Computed values

compound & symmetry & case & functional & remark & result \\
\hline
monoclinic Mg2CdN2 & C2/m & with the lattice vectors of Mg2ZnN2 & DFT-PBEsol & - & lowest optical phonon frequency at Γ (imaginary shown as negative) 58.92 1/cm \\
tetragonal Cd2GeSiSb4 & I-4 & - & DFT-PBEsol & - & enthalpy of formation 0.07 eV/atom \\
tetragonal Ag2ZnSnTe4 & I-4 & ε_biax = +0.75% in the (001) plane & DFT (LDA) & - & V/N 30.7 Å³/atom \\
Ti2CN4 & P-3m1 & - & DFT-PBEsol & without LO-TO splitting & highest phonon wavenumber at q = 0 (without LO–TO splitting) 2097 1/cm \\